Mn2WSi (Fm-3m); DFT (PBEsol); B0 298 GPa
BaS7 (C2); DFT (r2SCAN); B0 14 GPa
Y2Ni2O7 (Fd-3m); DFT (r2SCAN); B0 207 GPa
Rb4La2BiSbF16 (P1); DFT (PBEsol); B0 42 GPa
Rh2Si3Se3 (R-3); r2SCAN+rVV10; B0 125 GPa
Ti4NbCN4 (I4/mmm); DFT (r2SCAN); B0 298 GPa
FeAuO2 (P6_3/mmc); r2SCAN+U; B0 165 GPa
CdGa4Bi4S (R3m); r2SCAN+rVV10; B0 47 GPa